First-principles data

Crystal & Space group & System & Method & Remark & Result \\
\hline
Nb7TaLi8O24 & No. 146 & tantalum vacancy defect (Vac_Ta), in the growth environment that most promotes this defect & r²SCAN with HSE06 band edges & further charges may be stable & formation energy with Fermi level at valence band top (charge +3) 2.10 eV; formation energy with Fermi level at valence band top (charge +2) 3.39 eV; formation energy with Fermi level at valence band top (charge +1) 5.13 eV; formation energy with Fermi level at valence band top (charge 0) 6.29 eV; formation energy with Fermi level at valence band top (charge -1) 8.87 eV; formation energy with Fermi level at valence band top (charge -2) 11.59 eV \\
SnCdCu2Te3Se & No. 8 & (001) slab, outermost layer a half-occupied layer of Cu, subsurface 2 Te, from the bulk band edges & HSE & - & electron affinity 4.2 eV \\
monoclinic ZrO2 & - & magnesium–titanium defect pair (Mg_Zr–Ti_Zr) & HSE & the host may rearrange around Mg_Zr–Ti_Zr(+2) & net spin moment (charge +2) 2 μB \\
FeMn2Ge3 & No. 65 & (010) slab, outermost layer FeGe, subsurface Ge & r²SCAN & - & work function 4.5 eV \\
Ca4Si2O7F2 & P21/c & interstitial F & r²SCAN with HSE06 band edges & - & emission width at 300 K (electron capture at charge 0) 0.94 eV \\
RuScGe2 & No. 55 & (100) slab, outermost layer 2 Sc, subsurface ScGe2 & r²SCAN & - & tensile surface stress averaged over directions 1.6 N/m \\
Bi2Ca6AsP & No. 14 & phosphorus vacancy defect (Vac_P) & r²SCAN+rVV10 with HSE06 band edges & - & emission width at 300 K (electron capture at charge +2) 0.31 eV \\
SrCaCu(PO4)2 & P-1 & (010) surface, ending in O (out of SrO) over PO (out of CaPO2), O, CaO (out of CaPO2), O, Sr (out of SrO) and Cu, from the bulk band edges & r²SCAN & - & electron affinity 6.9 eV \\
half-Heusler RhHfSb & No. 216 & (100) slab, outermost layer a half-occupied layer of Rh, subsurface HfSb & r²SCAN & - & surface energy 1.8 J/m2 \\
zinc-blende ZnS & - & silver–hydrogen defect pair (Ag_Zn–H_i) & HSE & - & binding energy (positive if they attract) (Ag_Zn(0) + H_i(+1) → Ag_Zn–H_i(+1)) 0.60 eV; binding energy (positive if they attract) (Ag_Zn(-1) + H_i(+1) → Ag_Zn–H_i(0)) 1.12 eV; binding energy (positive if they attract) (Ag_Zn(-1) + H_i(-1) → Ag_Zn–H_i(-2)) -0.49 eV \\
SrAs & No. 189 & tin replacing arsenic (Sn_As), 4h position, fractional coordinates 1/3, 2/3, 0.21, in the growth environment where the defect forms most easily & r²SCAN+rVV10 with HSE06 band edges & - & formation energy with Fermi level at valence band top (charge +2) 1.85 eV; formation energy with Fermi level at valence band top (charge +1) 1.38 eV; formation energy with Fermi level at valence band top (charge -1) 2.33 eV \\
IrNb2Te6 & No. 12 & - & r²SCAN+rVV10 & - & layer net moment 1.34 μB per formula unit; layer thickness between outermost nuclei 4.03 Å; layer spacing in the crystal 6.43 Å; shortest contact between layers 3.54 Å \\
HgAg2SiS4 & No. 31 & (120) slab, outermost layer Ag, subsurface S, Hg (out of HgS), S (out of HgS) and S & r²SCAN & - & tensile surface stress averaged over directions 0.1 N/m \\
ZnMg3O4 & No. 8 & (10-1) slab, outermost layer Mg2O2, subsurface MgZnO2, from the bulk band edges & HSE & - & ionization energy 6.4 eV \\
Hg3Ho & No. 194 & (10-10) slab, outermost layer 2 Hg, subsurface HoHg & r²SCAN & - & outer atoms move out from slab middle (Hg) -0.02 Å \\
Ba2ZnO3 & C2/c & Li on Zn's site & DD-RSH-CAM & - & transition level above valence band (+1/-1) 1.81 eV; transition level below conduction band (+1/-1) 3.99 eV \\
SnPF7 & No. 1 & native fluorine interstitial (F_i) & r²SCAN+rVV10 with HSE06 band edges & - & zero phonon line (electron capture at charge 0) 3.73 eV; relaxation energy (electron capture at charge 0) 1.95 eV; mean phonon energy (electron capture at charge 0) 53 meV; lower bound on the Huang Rhys factor (electron capture at charge 0) 37.1; classical barrier to nonradiative capture (electron capture at charge 0) 0.41 eV; emission peak if radiative (electron capture at charge 0) 1.78 eV \\
In8Ba8O19 & No. 8 & indium vacancy defect (Vac_In), at (0.75, 0, 0.33), Wyckoff 2a & r²SCAN with HSE06 band edges & further charges may be stable & unpaired electrons (charge +1) 0.00; unpaired electrons (charge 0) 1; unpaired electrons (charge -1) 0.00; unpaired electrons (charge -2) 1; unpaired electrons (charge -3) 0.00 \\
chalcocyanite (CuSO4) & - & (010) slab, outermost layer a half-occupied layer of O, subsurface a half-occupied layer of SO2, a half-occupied layer of O and Cu, from the bulk band edges & HSE & - & ionization energy 10.8 eV \\
SnLa2S5 & No. 55 & interstitial hydrogen (H_i) & r²SCAN with HSE06 band edges & - & transition level above valence band (+1/0) 0.59 eV; transition level below conduction band (+1/0) 0.01 eV \\
triclinic WO3 & - & nitrogen replacing oxygen (N_O), 2i site at (0.22, 0.03, 1.01), under the growth conditions most favorable for the defect & r²SCAN with HSE06 band edges & - & formation energy with Fermi level at valence band top (charge +1) 1.82 eV; formation energy with Fermi level at valence band top (charge 0) 3.57 eV; formation energy with Fermi level at valence band top (charge -1) 4.99 eV \\
ScNiLa2O6 & No. 14 & (10-1) slab, outermost layer O, subsurface O and O, from the bulk band edges & HSE & - & ionization energy 6.4 eV \\
wurtzite InSb & - & (10-10) slab, outermost layer InSb, subsurface InSb & r²SCAN+rVV10 & - & tensile surface stress averaged over directions 0.4 N/m \\
CaOHCl & No. 186 & manganese replacing calcium (Mn_Ca) & r²SCAN with HSE06 band edges & - & zero phonon line (electron capture at charge +1) 4.74 eV; relaxation energy (electron capture at charge +1) 1.54 eV; mean phonon energy (electron capture at charge +1) 57 meV; lower bound on the Huang Rhys factor (electron capture at charge +1) 26.9; classical barrier to nonradiative capture (electron capture at charge +1) 1.66 eV; emission peak if radiative (electron capture at charge +1) 3.20 eV \\
SnZnLa & No. 194 & (10-14) slab, outermost layer Zn, subsurface Sn, Sn, Zn and 4 La & r²SCAN & - & outer atoms move out from slab middle (Zn) -0.57 Å \\
GaY3S & No. 63 & (001) slab, outermost layer a half-occupied layer of YGa, subsurface Y & r²SCAN+rVV10 & - & outer atoms move out from slab middle (Y) -0.07 Å; outer atoms move out from slab middle (Ga) -0.52 Å \\
Al3GaN4 & No. 6 & antisite nitrogen on the aluminum sublattice (N_Al), 1b (1.0 0.5 0.5), allowed μi giving the lowest defect E_form & r²SCAN with HSE06 band edges & - & formation energy with Fermi level at valence band top (charge +2) 5.61 eV; formation energy with Fermi level at valence band top (charge +1) 6.75 eV; formation energy with Fermi level at valence band top (charge 0) 8.98 eV; formation energy with Fermi level at valence band top (charge -1) 11.75 eV; formation energy with Fermi level at valence band top (charge -3) 19.36 eV; formation energy with Fermi level at valence band top (charge -4) 24.65 eV \\
rock-salt CaSe & Fm-3m & Na on Ca's site & r²SCAN+rVV10 with HSE06 band edges & further charges may be stable & unpaired electrons (charge 0) 1; unpaired electrons (charge -1) 0.00 \\
211 MAX phase AlTi2C & - & (10-11) slab, outermost layer Al, subsurface Ti & r²SCAN & - & work function 4.0 eV \\
InLaTeO6 & No. 163 & (0001) slab, outermost layer a half-occupied layer of La, subsurface 3 O & r²SCAN & - & outer atoms move out from slab middle (La) -0.61 Å \\
1T-TiS2 & No. 164 & interstitial hydrogen (H_i), in the growth environment that most promotes this defect & r²SCAN+rVV10 with HSE06 band edges & - & formation energy with Fermi level at valence band top (charge +1) 0.42 eV; formation energy with Fermi level at valence band top (charge 0) 1.04 eV \\
L21 GaMnRu2 & - & neutral gallium vacancy defect (Vac_Ga), Ga-rich & r²SCAN & ends as Ru on Ga's site beside a vacancy of Ru & unrelaxed formation energy 4.39 eV; change of net moment 1.7 μB \\